First-principles data

compound & space group & system & method & remark & result & lab value \\
\hline
TiPt2Se3Te3 & P3m1 & - & r2SCAN+D3(BJ) & - & density of states within about 0.2 eV of the Fermi energy 0.261 states/eV per atom; G$_{Hill}$ 28.14 GPa; VRH Young's modulus 69.61 GPa; elastic stiffness constant C$_{11}$ 139.1 GPa; elastic stiffness constant C$_{12}$ 42.06 GPa; elastic stiffness constant C$_{13}$ 25.74 GPa & - \\
cubic Co$_{13}$Sn$_3$ & No. 221 & - & DFT (r2SCAN) & - & volume 13 Å^3/atom & - \\
orthorhombic Ca$_2$CdO$_3$ & No. 71 & - & DFT (LDA) & - & formation energy -2.6 eV per atom & - \\
monoclinic Na$_2$Se$_5$ & No. 12 & +1.5% shear, axes [001] and [010] & TASK & - & computed bandgap 1.1 eV & - \\
rhombohedral tungsten disulphide & - & - & vdW-DF2 & - & bulk modulus B 49 GPa & WS2 (P63/mmc): bulk modulus 61 GPa \\
C3H5NSe2 & P-1 & - & rVV10 & - & bulk modulus B 10 GPa & - \\
triclinic PtS$_2$Cl$_6$ & No. 2 & pressure: 1 GPa & r2SCAN+D3(BJ) & - & distance from Pt to its farthest first-shell neighbor 2.307 angstrom; relative volume change -5.384 % & - \\
orthorhombic SnSi$_4$C$_3$Ge$_2$ & No. 44 & - & DFT (LDA) & - & volume 16 Å^3/atom & - \\
orthorhombic NbNiPt & No. 28 & - & TPSS & - & computed bandgap 0.0 eV & - \\
trigonal Mg$_2$BeCd$_3$S$_6$ & No. 156 & - & PET-OMat-S (machine-learned potential) & - & lowest optical-branch frequency at the BZ center (negative for an imaginary mode) 29.30 1/cm & - \\
cubic V$_7$Ni & No. 229 & - & BEEF-vdW & - & density of states within about 0.2 eV of the Fermi energy 1.343 states/eV per atom; G$_{Hill}$ 48.30 GPa; VRH Young's modulus 133.4 GPa; elastic stiffness constant C$_{11}$ 290.0 GPa; elastic stiffness constant C$_{12}$ 136.5 GPa; elastic stiffness constant C$_{44}$ 35.10 GPa & - \\
Co3PtNi2 & I41/amd & +2.4% biaxial strain in the (001) plane, other dimensions held & PBEsol+DMFT & - & largest long-lived d-shell local moment in the paramagnetic state 1.340 Bohr magnetons; max. d-shell μ$_{inst}$ 1.795 Bohr magnetons; quasi-particle mass in units of the bare band mass 3.367 & - \\
monoclinic CrNbN$_2$ & No. 8 & - & vdW-DF-cx & doubtful: it includes the strain energy of another functional's geometry & formation energy -1.2 eV per atom & - \\
tetragonal InSc$_2$BSb$_4$ & No. 115 & - & PET-OMat-S (machine-learned potential) & - & volume 31 Å^3/atom & - \\
trigonal Ag$_2$C$_2$N$_2$TeSe & No. 156 & - & DFT (PBEsol) & - & computed bandgap 1.2 eV & - \\
tetragonal Cd$_4$MnSe$_4$Te & No. 82 & - & DFT (r2SCAN) & - & θ$_D$ from elastic constants 181.4 K & - \\
Nb2Mn3Au & P63/mmc & - & DFT (PBEsol) & - & density of states within about 0.4 eV of the Fermi energy 1.010 states/eV per atom; G$_{Hill}$ 105.1 GPa; VRH Young's modulus 276.2 GPa; elastic stiffness constant C$_{11}$ 400.5 GPa; elastic stiffness constant C$_{12}$ 162.9 GPa; elastic stiffness constant C$_{13}$ 177.4 GPa & - \\
monoclinic H$_6$InGaN$_2$F$_6$ & No. 8 & (001) biaxial strain, ε = +2% & DFT (r2SCAN) & doubtful & hole conductivity effective mass (directional harmonic mean) 4.354 m_0 & - \\
zinc-blende beryllium selenide & - & (111) biaxial strain, ε = -3% & TASK & - & average electron effective mass 0.33 m_0 & - \\
wurtzstannite copper cadmium germanium sulfide & - & - & hybrid DFT (HSE06) & - & computed lowest direct band-gap energy E$_{dir}$ 1.786 eV & band gap 2.05 eV (orthorhombic) \\
monoclinic Sc$_2$In$_2$P$_3$F$_3$ & No. 5 & under uniaxial strain of +3% in the [010] direction & hybrid DFT (HSE06) & - & computed bandgap 1.3 eV & - \\
tetragonal NaAlSi & No. 129 & (001) biaxial strain, ε = -2% & DFT (PBEsol) & - & ε$_⊥$ (normal to the (001) plane) 1.167 % & - \\
WCrPd6 & Pmm2 & - & DFT (PBEsol) & - & formation energy -0.1 eV per atom & - \\
Hg3Zn4Te7 & R3m & - & DFT (r2SCAN) & - & length of lattice vector a 4.457 angstrom; unit cell dimension c 76.82 angstrom; ρ 6.620 g/cm^3; mean nearest-neighbor separation 2.698 angstrom; distance from tellurium to the closest atom in its first coordination shell 2.637 angstrom; distance from Te to its farthest first-shell neighbor 2.819 angstrom & - \\